First-principles data

cubic YPd₂In (space group No. 225) / PBEsol / elastic stiffness coefficient c44: 44.18 GPa / Poisson's ratio νH in the Hill approximation: 0.368 / polycrystalline longitudinal sound velocity: 4.228 km s⁻¹ / speed of sound (shear waves, polycrystal): 1.932 km s⁻¹ / ΘD (elastic): 244.1 K